When Ta2Pt2S6TeSe (Cm) is calculated with rev-vdW-DF2 (remark: doubtful: it includes the strain energy of another functional's geometry), the formation energy is -0.7 eV per atom. When Pb₂NiWO₆ (C2/m) is calculated with CHGNet 0.3.0 (machine-learned potential), the bulk modulus is 135 GPa. We ran r²SCAN on ZrTi5AlAs2 (Amm2) (on the lattice of Hf5ZrAlAs2) and found that its density of states within about 0.2 eV of the Fermi level is 0.477 states/eV per atom. We ran SCAN+rVV10 on Sc₂CI₂ (R3̄m) (initial space group C2/m) and found that its electron effective mass is 0.56 electron masses. When Fe4SnC2Se (P-6m2) (on the lattice of V4SnC2Se) is calculated with r²SCAN, the magnetic moment is 1.0 μB per atom. We ran GGA-PBEsol on B₅PN₂Sb₂ (Imm2) and found that its volume is 11 Å³ per atom. When ordered GeSe₀.₂₅Te₀.₇₅ (Pm) (+0.8% [100] uniaxial strain) is calculated with evGW0@r2SCAN, the computed band gap is 0.2 eV. We ran MACE-MPA-0 (machine-learned potential) on CdCoO₂ (P4/mmm) (remark: without LO-TO splitting) and found that its highest zone-center phonon is 441 cm⁻¹. When WOs₂Ni (P4/mmm) is calculated with r2SCAN-L, the volume is 14 Å³ per atom. We ran SevenNet-0 (machine-learned potential) on Hf₃Sn (Pm3̄m) and found that its formation energy is -0.3 eV per atom. When 6H-SiC (P6₃mc) (strained +0.75% in shear between [11̄00] and [112̄0]) is calculated with HSE (remark: doubtful), the electron effective mass is 0.53 electron masses. In the lab, unstrained SiC (6H, P63mc) shows an electron mass of 0.69 m_e. We ran mBEEF on V4Cd5O12 (C2/c) (on the lattice of V4Mn5O12) and found that its largest spin moment on one atom is 1.878 μB.